Computed values

Compound; Space group; Case; Functional; Remark; Result
wurtzite GaN; -; Fe(Ga)-Si(Ga) complex, charge 0, C1 symmetry, local vibrational mode: the 3rd highest of 8, mainly a stretch of N-Si; DFT (r2SCAN); may lie within the host's longitudinal optical band; "isotopic shift Δν in the harmonic approximation (³⁰Si relative to ²⁸Si at the Si atom of the defect) -1.8 1/cm; change in harmonic vibrational frequency upon ¹⁵N labeling of one ¹⁴N located 1.79 Å from the Si of the defect -14.3 1/cm"
diamond-cubic Ge; Fd-3m; C on Ge's site next to interstitial H, at the measured lattice, charge 0, C3v symmetry, local vibrational mode: the 4th highest of 4; DFT (r2SCAN); -; "change in harmonic wavenumber upon deuteration at the defect's H site -15.8 1/cm; ν(H)/ν(D) (harmonic, H → D at the defect) 1.035; harmonic vibrational frequency shift on substituting ¹³C for the defect's ¹²C -15.7 1/cm"
monoclinic ZrO2; -; Al(Zr)-N(O) complex, charge +2, at a 3-fold site of O, C1 symmetry, local vibrational mode: the only one; DFT (r2SCAN); its lab check passed, but had no case like this; "harmonic wavenumber shift Δν for ¹⁵N-for-¹⁴N substitution at the defect's nitrogen atom -18.3 1/cm; ¹⁶O → ¹⁸O isotope shift of the harmonic frequency for an O atom 1.42 Å from the defect N atom -14.5 1/cm"
wurtzite AlN; -; B(Al)-N(i) complex, charge +2, Cs symmetry, local vibrational mode: the 3rd highest of 5; DFT (r2SCAN); -; "change in harmonic wavenumber when the defect's boron-11 atom is replaced by boron-10 12.5 1/cm; harmonic wavenumber shift Δν for ¹⁵N-for-¹⁴N substitution at the defect's nitrogen atom -4.7 1/cm"
monoclinic Ga2O3; -; Mg(Ga)-S(O) complex, charge +3, at a 6-fold site of Ga and a 3-fold site of O, C1 symmetry, local vibrational mode: the 2nd highest of 2, mainly a stretch of O-S; DFT (r2SCAN); "its lab check passed, but had no case like this; may lie within the host's longitudinal optical band"; vibrational isotope shift Δν in the harmonic approximation with the defect's S changed from ³²S to ³⁴S -7.2 1/cm
wurtzite ZnO; -; Ag(Zn)-Si(Zn) complex, charge +2, C1 symmetry, local vibrational mode: the highest of 4, mainly a stretch of O-Si; DFT (r2SCAN); its lab check passed, but had no case like this; "isotopic shift Δν in the harmonic approximation (³⁰Si relative to ²⁸Si at the Si atom of the defect) -12.4 1/cm; ¹⁶O → ¹⁸O isotope shift of the harmonic frequency for an O atom 1.63 Å from the defect Si atom -25.8 1/cm"
rutile SnO2; -; N(O)-Ta(Sn) complex, charge 0, Cs symmetry, local vibrational mode: the only one; DFT (r2SCAN); its lab check passed, but had no case like this; "harmonic wavenumber shift Δν for ¹⁵N-for-¹⁴N substitution at the defect's nitrogen atom -23.5 1/cm; ¹⁶O → ¹⁸O isotope shift of the harmonic frequency for a nearby O atom -2.7 1/cm"
cubic diamond (C); -; Ge(C)-C(i) complex, charge -2, Cs symmetry, local vibrational mode: the highest of 5 found about its light atoms, mainly a stretch of C-C; DFT (r2SCAN); the defect has a further local mode, which wasn't calculated; "harmonic vibrational frequency shift on substituting ¹³C for the defect's ¹²C -41.6 1/cm; Δω_harm (¹²C→¹³C, one C at 1.33 Å from defect C) -24.7 1/cm"
cubic Y2O3; Ia-3; interstitial H next to interstitial O, charge -1, C1 symmetry, local vibrational mode: the 4th highest of 5; DFT (r2SCAN); "its lab check passed, but had no case like this; may lie within the host's longitudinal optical band"; "ν_harm(¹⁸O) − ν_harm(¹⁶O) for isotopic substitution of the defect O -3.4 1/cm; isotopic shift in harmonic frequency on substituting ¹⁸O for ¹⁶O at a site 2.44 Å from the defect's O -12.2 1/cm"
zinc-blende GaP; -; N(P)-V(P) complex, charge -1, C1 symmetry, local vibrational mode: the 2nd highest of 3; DFT (r2SCAN); -; harmonic wavenumber shift Δν for ¹⁵N-for-¹⁴N substitution at the defect's nitrogen atom -15.0 1/cm
zinc-blende GaAs; F-43m; N(As)-O(As) complex, charge +1, Cs symmetry, local vibrational mode: the 5th highest of 6; DFT (r2SCAN); -; ν_harm(¹⁸O) − ν_harm(¹⁶O) for isotopic substitution of the defect O -21.0 1/cm
2H-MoS2; -; C(S)-F(S) complex, 2H polytype, at the measured lattice, charge 0, C3v symmetry, local vibrational mode: the 2nd highest of 2, 2-fold degenerate; DFT (r2SCAN); -; harmonic vibrational frequency shift on substituting ¹³C for the defect's ¹²C -23.0 1/cm
monoclinic HfO2; P21/c; La on Hf's site next to Si on Hf's site, charge -1, C1 symmetry, local vibrational mode: the 2nd highest of 3; DFT (r2SCAN); "its lab check passed, but had no case like this; the structure may be metastable in r2SCAN"; "isotopic shift Δν in the harmonic approximation (³⁰Si relative to ²⁸Si at the Si atom of the defect) -7.2 1/cm; ¹⁶O → ¹⁸O isotope shift of the harmonic frequency for an O atom 1.66 Å from the defect Si atom -17.4 1/cm"
alpha-Al2O3; -; Y(Al)-O(i) complex, charge 0, C1 symmetry, local vibrational mode: the 2nd highest of 2, mainly a stretch of Al-O; DFT (r2SCAN); "its lab check passed, but had no case like this; may lie within the host's longitudinal optical band"; ν_harm(¹⁸O) − ν_harm(¹⁶O) for isotopic substitution of the defect O -6.7 1/cm
4H-SiC; P63mc; vanadium (V, which isn't a vacancy) on Si's site next to interstitial C, 4H polytype, charge +3, Cs symmetry, local vibrational mode: the 3rd highest of 4, mostly of atoms other than the defect's C, in a phonon gap; DFT (r2SCAN); its lab check passed, but had no case like this; "harmonic vibrational frequency shift on substituting ¹³C for the defect's ¹²C -0.8 1/cm; Δω_harm (¹²C→¹³C, one C at 1.41 Å from defect C) -14.5 1/cm"
zinc-blende GaSb; F-43m; Si(Sb)-H(i) complex, charge 0, C3v symmetry, local vibrational mode: the 2nd highest of 4, a bend or wag of H across its bonds to Si and Ga, 2-fold degenerate; DFT (r2SCAN); less sure, as it changed much with one k-point; isotopic shift Δν in the harmonic approximation (³⁰Si relative to ²⁸Si at the Si atom of the defect) -1.7 1/cm